DFT results

## K3MnAs2 (space group Ibam)
DFT (PBE) results
maximum atom-resolved spin moment: 3.650 μ_B

## TlGaNP (space group R3m), pressurized to 3 GPa
DFT (PBEsol) results
remark: doubtful
mean magnitude of the group velocity on the Fermi surface: 7.819 10⁵ m/s

## InGe2NbO6 (space group P4/mmm)
DFT (PBEsol) results
cell volume per atom: 13.1 A^3/atom

## MnSiN2 (space group Pna21), +0.5% biaxial strain in the (010) plane
r2SCAN meta-GGA results
magnetic moment: 0.00 μ_B/atom